DFT results

At the optB88-vdW//rev-vdW-DF2 level, CCC adsorbed on Si-terminated PtSi(011) (axes b < a < c) (remark: the same calculation in rev-vdW-DF2 missed its lab check; the surface itself rearranges) shows a formation energy referenced to gas-phase CH4 and H2 of 6.50 eV. At the PBEsol (partly with r2SCAN force constants) + T-matrix and Boltzmann transport level, Al on Ge's site in zinc-blende GeSi [F-43m] (ordered model, charge -1, no free-carrier scattering, 1e20 defects/cm³) (remark: the same calculation in r2SCAN missed its lab check on dopants that give free carriers; the real, disordered material conducts heat much less well) shows a 300 K lattice thermal conductivity with phonon MFPs boundary-limited to 20 nm of 8.54 W/(m·K), a 300 K lattice thermal conductivity with phonon MFPs boundary-limited to 100 nm of 19.9 W/(m·K) and a 300 K lattice thermal conductivity with phonon MFPs boundary-limited to 1000 nm of 41.8 W/(m·K). At the r2SCAN on HSE06 geometries level, a nearest-neighbor H_i–N_i pair in 4H-SiC [P6_3mc] (4H polytype, charge +1, spin 1/2, about Cs symmetry, nucleus: C with 1 H at 1.09 Å, 1 N at 1.35 Å and 2 Si at 1.87 Å, 1.35 Å from the atom with the most spin) (remark: in a test radical the isotropic part was over 25% off the all-electron value) shows a ¹³C Fermi contact term a of 1.26 MHz and an axial component b of the carbon-13 hyperfine tensor (A∥ = a + 2b) of 20.1 MHz. At the DFT-r2SCAN level, an O atom (neighbours In at 2.07 Å (which has 4 O), In at 2.26 Å (6 O), In at 2.30 Å (5 O), In at 2.33 Å (5 O); 2.94 Å from the defect) at an O vacancy (charge +1; the missing O was bonded to 3 In; nearest metals In at 2.1 Å, In at 2.4 Å, In at 3.2 Å, In at 3.3 Å and Ga at 3.5 Å) in amorphous In-Ga-Zn oxide (In:Ga:Zn = 3:2:1) (remark: a learned potential made the glass; it may ionize in a larger cell; this form is never the stable one in HSE06) shows an atomic s spin population ρs in the PAW sphere of 0.010 electrons and a p-electron spin moment of the atom within its PAW sphere of 0.013 electrons. According to HSE06-D3//r2SCAN+rVV10, ClF3 adsorbed on the clean m-ZrO2(-111) surface (molecular adsorption, coverage 0.75 nm⁻²) (remark: not checked against measurements; at best metastable, as a reacted form is lower in r2SCAN+rVV10) has an adsorption energy E_ads (negative = exothermic) of -1.53 eV. According to ωB97M-V/SMD//B3LYP-D4, HF-mediated Si–N bond breaking with H3O⁺ participation in the Si(NHSiH3)2(NH2)-NH2 cluster model of SiN_x in aqueous media (associative alternative to the most favorable pathway found, 1 M etchant as a preformed complex, 3 added explicit waters) (remark: this method missed its lab check; ωB97M-V's Si-N barriers are far below those from measured etch rates) has a Δ‡G at 25 °C (greatest increase from the reactants or any preceding local minimum) of 39.9 kJ/mol. At the DFT (LDA) level, GaN (wurtzite), Zn content 16.7% and Ge content 16.7% of cation sites (zero stress, single Ga32Zn8Ge8N48 SQS, monodomain state) (remark: not checked against measurements) shows a stiffness coefficient C11 of 346 GPa, a stiffness coefficient C12 of 134 GPa, a stiffness coefficient C13 of 100 GPa, a stiffness coefficient C33 of 388 GPa and a stiffness coefficient C44 of 90 GPa. According to DFT-r2SCAN, an In atom (neighbours O at 1.97, 2.04, 2.09 and 2.10 Å; nearest metal In at 3.06 Å; 2.56 Å from the defect) at an O vacancy (charge +1; the missing O was bonded to 4 In; nearest metals In at 2.1 Å, In at 2.2 Å, In at 2.6 Å, In at 2.6 Å and In at 3.7 Å) in amorphous multicomponent oxide with In, Ga and Zn cations in a mole ratio of 3:1:1 (remark: not checked against measurements; a learned potential made the glass; it may ionize in a larger cell; this method's Ga and In couplings were 30 to 70% too small in two measured radicals; the isotropic part lacks core polarization; this form is never the stable one in HSE06) has a ¹¹⁵In isotropic hyperfine coupling constant of 126 MHz, a weakest principal hyperfine coupling to the indium-115 nucleus of 125 MHz, a principal ¹¹⁵In hyperfine coupling constant of intermediate magnitude of 125 MHz and an A_max(¹¹⁵In) (hyperfine principal value of largest magnitude) of 128 MHz. According to DFT-r2SCAN, an In atom (bonded to 6 O; 3.24 Å from the defect) at an O vacancy (charge +2; the missing O was bonded to 3 In; nearest metals In at 2.3 Å, In at 2.5 Å, In at 2.7 Å, In at 3.2 Å and Ga at 3.5 Å) in a-InGaZnO4 obtained at a quenching rate of 270 K ps⁻¹ (remark: not checked against measurements; a learned potential made the glass; without the cell's charged background, about 0.2 eV higher per unit of positive charge; with the core hole its sign may differ) has an initial-state ΔBE(In 1s) vs. the In mean in the defect-free film of -0.50 eV and an In 1s binding energy shift in the initial-state approximation, relative to the same atom without the defect of -0.45 eV. At the rev-vdW-DF2 level, solid Ga2(tmeda)(Me)6 (P21/c molecular crystal with 2 formula units in the primitive unit cell) shows a mass per unit volume of 1.317 g/cc, a length of the crystallographic unique axis of 7.346 Å and a frequency of the lowest optical mode at the Γ point of 23 cm^-1. At the HSE06-D3(BJ)//r2SCAN+rVV10 level, the reaction SiH3CH3(g) → SiH2CH3* + H* (dissociative adsorption) at neighbouring atoms of two dimers in one row (bare Si and bare Si) on otherwise H-covered Si(001)-2×1 (2.36 nm² cell) (remark: r2SCAN+rVV10 missed its lab check on barriers) shows a barrier height referenced to the adsorbed state of 0.14 eV, a transition state energy with respect to the isolated reactants of -0.30 eV, a ΔE‡_rev of 2.34 eV and an overall energy barrier (largest rise from any state to a later one) of 0.14 eV. At the HSE06-D3(BJ)//r2SCAN+rVV10 level, the reaction O-[C4H12NSi]* + Hf(MeCp)2Me2 → O-Hf(MeCp)2Me* + [C4H12NSi]Me (Hf(MeCp)2Me2 = dimethylbis(methylcyclopentadienyl)hafnium) at a full inhibitor layer of bis(dimethylamino)dimethylsilane (bound by SiMe2(NMe2)2 + H* → SiC4H12N* + C2H7N; 2.1 per nm²), less one molecule per cell, on amorphous SiO2 film surface with an areal OH density of 4.1/nm² (slab cell with a surface area of 1.45 nm²) (remark: not checked against measurements; a higher saddle may lie on the way; from a constrained structure, not a true saddle; one patch of a glass that a learned potential made; the reference layer relaxed to a lower form; the slab has a lower form; the true top may be higher) shows a TS energy relative to separated reactants of 1.89 eV and a surface reaction barrier starting from the adsorbed state of 2.91 eV. According to scalar-relativistic CCSD(T), an isolated neutral Ge–Pb atom pair (zero of energy at infinitely separated atoms, lowest electronic state obtained) (remark: not checked against measurements; lacks spin-orbit coupling, which matters here) has an E_int at R = 1.1 Å of 136.4 eV, an E_int at R = 1.2 Å of 85.76 eV, an E_int at R = 1.3 Å of 54.38 eV, an E_int at R = 1.4 Å of 34.52 eV, an E_int at R = 1.5 Å of 21.72 eV and an E_int at R = 1.6 Å of 13.37 eV. At the RPBE on r2SCAN geometries level, Al on C's site in W2C [P-31m] (the lowest of the inequivalent sites, rich limits set by the pure elements or spontaneous vacancies, ignoring other compounds) (remark: not checked against measurements) shows a dissolution energy of Al from bulk Al (W-rich) of 4.37 eV and a dissolution energy of Al from bulk Al (C-rich) of 4.47 eV. At the B3LYP-D4/C-PCM with 12 explicit outer waters level, [Cu(C2H4N4)(OH)(H2O)3]⁺(aq) (square pyramidal, doublet, ligand bound by 1 ring N, protonated at ring N; ligand, in any protonation state: 3-amino-1,2,4-triazole) shows a mean Cu–N_ring bond distance of 1.995 Å, an average Cu–O(hydroxide) bond length of 1.933 Å, a mean Cu–O(water) bond distance of 2.150 Å, a number of H-bonds donated to outer-shell waters of 7 and a hydrogen-bond number NHB (donor: outer waters, acceptor: solute) of 6. According to ωB97M-V//PBE0-D3(BJ), gaseous BiCl2 has a ground-state 2S+1 of 2. At the optB88-vdW//r2SCAN+rVV10 level, the reaction [C5HF6O2]* + Mo(CO)6 → [C5HF6O2]Mo(CO)5* + CO at a full inhibitor layer of hexafluoroacetylacetone (enol) (bound by Hhfac + OH* → C5HO2F6* + H2O; 2.7 per nm²) on amorphous Al2O3 film surface with an areal OH density of 7.2/nm² (slab cell with a surface area of 1.11 nm²) (remark: not checked against measurements; one patch of a glass that a learned potential made; the slab has a lower form) shows a ΔE_rxn (separated reactants → adsorbed products) of 0.66 eV and a reaction energy between isolated reactants and isolated products of 0.87 eV. At the r2SCAN+rVV10 level, coherently strained Fe on Rh(100) (3 ML) shows a work function (WF) of 4.22 eV, a shortest distance between the first layer and substrate Rh atoms of 2.57 Å, a first-layer Bader charge per atom of 0.30 e, a magnitude of the topmost atomic layer's Hirshfeld magnetic moment per atom (spin only) of 3.18 μ_B and a d-band center (εd) of the topmost layer relative to EF of -1.58 eV. At the DFT-r2SCAN level, a Ga atom (neighbours O at 1.81, 1.87, 1.87 and 1.91 Å; nearest metal Zn at 2.99 Å) in amorphous multicomponent oxide with In, Ga and Zn cations in a mole ratio of 3:1:2 (defect-free, melt-quenched sample 7) (remark: not checked against measurements; a learned potential made the glass) shows an initial-state ΔBE(Ga 1s) vs. the Ga mean in the defect-free film of 0.31 eV. According to rev-vdW-DF2//r2SCAN+rVV10, the etch step *MoI2 + *I → MoI3(g) (the Mo is an adatom, and takes I from the terrace) on Mo(110) with 3.6×10¹⁴ I/cm² on its terrace (A = 1.12 nm² per surface cell) (remark: not checked against measurements; the open-shell product is less sure) has an energy to desorb the gaseous product of 6.74 eV. At the r2SCAN+SOC level, rhodium lead selenide (Rh3Pb2Se2) [R-3m] (geometry optimized at the r²SCAN level) shows a mean Fermi velocity vF of 3.57 ×10⁵ m/s. According to r2SCAN+rVV10, polar o-ZrO2 with 3.12% of the cations replaced by Ca and 1.56% of the O sites left vacant as compensation (ε = -1% (biaxial), (001) film, Zr31CaO63 SQS supercell, uniform P reversal, oxygen moving across the cation planes via a Pbcm structure) has a transition-state volume per cation of 33.02 Å³ and a calculated band gap Eg (at the transition state) of 3.7 eV. According to a collision-limit estimate on CCSD(T)//PBE0-D3(BJ), the gas-phase reaction La(NHtBu)3 → La(NHtBu)2 + NHtBu (remark: not checked against measurements) has a log₁₀ of the upper-bound high-pressure-limit rate coefficient in s⁻¹ at 200 °C of -19.9, a log₁₀ of the upper-bound high-pressure-limit rate coefficient in s⁻¹ at 300 °C of -12.7 and a log₁₀ of the upper-bound high-pressure-limit rate coefficient in s⁻¹ at 400 °C of -7.7. According to LAK on r2SCAN geometries, heavily antimony-doped β-Ga2O3 (C2/m) with dopants occupying 4.17% of the gallium sites (1.6×10²¹ atoms/cm³) (periodic supercell, dopant charge state q = 0, site next to 6 O, undoped r2SCAN cell parameters, site point group m, SOC not included) (remark: not checked against measurements; another form is close in energy, and other methods may prefer it) has an EV(doped) − EV(undoped) with the host cores aligned of -0.028 eV, a retained spectral weight at the valence band maximum (VBM) of 94 % and a projection of the VBM state onto Sb of 0.2 %.